Simulation summary

Task: estimate the DFT-r2SCAN result for tetragonal CaPtP [I4_1md].
Answer: unscreened intraband plasma energy 4.12 eV, lowest principal unscreened plasma frequency 3.79 eV, lowest bulk plasmon energy 14.76 eV, total solar absorptance of an opaque surface 50 %, visible light transmittance of a 10 nm film 31 % and bandwidth of hyperbolic dispersion 0.00 eV

Task: estimate the DFT-r2SCAN result for monoclinic YRh3P2 [C2/m].
Answer: unscreened intraband plasma energy 2.26 eV, lowest principal unscreened plasma frequency 1.22 eV, lowest bulk plasmon energy 19.45 eV, total solar absorptance of an opaque surface 48 %, visible light transmittance of a 10 nm film 22 % and bandwidth of hyperbolic dispersion 0.00 eV

Q: What does r2SCAN+rVV10 give for orthorhombic BaAg2Cl6 [Immm]?
A: The unscreened intraband plasma energy is 2.57 eV, the lowest principal unscreened plasma frequency is 1.68 eV, the lowest bulk plasmon energy is 2.42 eV, the transparency bandwidth above the plasmon resonance is 2.91 eV, the total solar absorptance of an opaque surface is 71 % and the visible light transmittance of a 10 nm film is 77 %.

Q: What does DFT-r2SCAN give for rhombohedral Pu2AsS [R-3m]?
A: The unscreened intraband plasma energy is 1.01 eV, the lowest principal unscreened plasma frequency is 0.16 eV, the lowest bulk plasmon energy is 13.49 eV, the total solar absorptance of an opaque surface is 58 %, the visible light transmittance of a 10 nm film is 45 % and the bandwidth of hyperbolic dispersion is 0.00 eV.